{"formula": "rock salt AlN with Mg on 16.7% of the cation sites and Si on 16.7% of the cation sites", "case": "stress-free, one quasi-random Al32Mg8Si8N48 cell", "xc": "DFT (r2SCAN)", "remark": "the same calculation in r2SCAN+rVV10 missed its lab check", "relative energy (wurtzite phase = 0) [meV per formula unit]": 361.7}